Computed values

Calculations on the reaction O-H* + Ru(tmm)(CO)3 → O-Ru(CO)3(tmm·H)* (Ru(tmm)(CO)3 = tricarbonyl(trimethylenemethane)ruthenium) at a full inhibitor layer of (dimethylamino)trimethylsilane (bound by SiMe3(NMe2) + H* → SiC3H9* + C2H7N; 2.5 per nm²), less one molecule per cell, on amorphous HfO₂ with 6.7×10¹⁴ OH/cm² (1.19 nm² supercell, gas pressure 10 Pa) with transition-state theory on ωB97M-V//r2SCAN+rVV10 (remark: not checked against measurements; one patch of a glass that a learned potential made; with estimated vibrations) yield a log10 of the rate constant of the reaction from the adsorbed state in s⁻¹ (250 °C) of -6.1.

With transition-state theory on HSE06-D3(BJ)//r2SCAN+rVV10, we obtain for the reaction SiMe3(NMe2) → SiMe3* + NMe2* (opening one of the surface's Si-O bonds; SiMe3(NMe2) = (dimethylamino)trimethylsilane) on α-cristobalite SiO₂(101) surface with 4.9 OCH₃ groups per nm² (1.63 nm² supercell, gas pressure 10 Pa) (remark: r2SCAN+rVV10 missed its lab check on sticking probabilities; a lower path may exist; a lower, reacted state exists; with estimated vibrations) a log10 of the rate constant of the reaction from the adsorbed state in s⁻¹ (250 °C) of -23.3.

Calculations on the reaction Ru(dmbd)(CO)3 → C9H9O3Ru* + H* (by C-H scission; Ru(dmbd)(CO)3 = tricarbonyl(2,3-dimethylbutadiene)ruthenium) at a full inhibitor layer of acetic acid (bound by AcOH → C2H3O2* + ½ H2; 7.6 per nm²) on clean Ru(0001) surface (1.57 nm² supercell, gas pressure 10 Pa) with transition-state theory on rev-vdW-DF2//r2SCAN+rVV10 (remark: not checked against measurements; from a constrained structure, not a true saddle; the inhibitors move aside, over an unknown barrier; with estimated vibrations) yield a log10 of the rate constant of the reaction from the adsorbed state in s⁻¹ (250 °C) of -39.5.

With transition-state theory on optB88-vdW//r2SCAN+rVV10, we obtain for the reaction SiPh(OMe)3 → SiPh(OMe)2* + OMe* (SiPh(OMe)3 = trimethoxy(phenyl)silane) on amorphous Al2O3 with 7.2 OH per nm² (2.22 nm² cell, gas at 10 Pa) (remark: r2SCAN+rVV10 missed its lab check on sticking probabilities; one patch of a glass that a learned potential made; the slab has a lower form; with estimated vibrations) a log10 of the rate constant of the reaction from the adsorbed state in s⁻¹ (250 °C) of 1.2.

Calculations on the reaction [C11H19O2]* + Hf(NMe2)4 → NMe2* + [C11H19O2]Hf(NMe2)3* (Hf(NMe2)4 = tetrakis(dimethylamido)hafnium) at a full inhibitor layer of 2,2,6,6-tetramethyl-3,5-heptanedione (enol) (bound by Hthd → C11H19O2* + ½ H2; 1.3 per nm²) on bare W(110) (1.48 nm² cell, gas at 10 Pa) with transition-state theory on optB88-vdW//r2SCAN+rVV10 (remark: not checked against measurements; from a constrained structure, not a true saddle; with estimated vibrations) yield a log10 of the rate constant of the reaction from the adsorbed state in s⁻¹ (250 °C) of -40.4.

With transition-state theory on optB88-vdW//r2SCAN+rVV10, we obtain for the reaction EtSH → SEt* + H* (by S-H scission, opening one of the surface's Si-N bonds; EtSH = ethanethiol) on amorphous Si₃N₄ with surface densities of 4.3 NH₂ and 4.3 NH per nm² (1.16 nm² supercell, gas pressure 10 Pa) (remark: r2SCAN+rVV10 missed its lab check on sticking probabilities; its edge-sharing tetrahedra may be unusually reactive; one patch of a glass that a learned potential made; the slab has a lower form; with estimated vibrations) a log10 of the rate constant of the reaction from the adsorbed state in s⁻¹ (250 °C) of 4.3.